DFT results

crystal  symmetry  method  ΔH_f [eV/atom]
β-CdP2  P43212  r2SCAN  -0.20